Computed values

Q: What does r2SCAN+rVV10 give for 4H-SiC(11-20), clean before adsorbing 1.9 H nm⁻² (surface area of 1.07 nm² per cell) (remark: from a provisional projection)?
A: The ⟨ICOHP⟩ of intact C–Si back bonds, before modification, surface C sites taking up 1 added H is -8.53 eV and the mean ICOHP of remaining carbon–silicon back bonds after the modification at surface C attached to 1 added H is -7.19 eV.